Q: What does LAK give for Pd5BiSn (No. 160) (remark: doubtful: it includes the strain energy of another functional's geometry)?
A: The formation enthalpy is -0.18 eV/atom.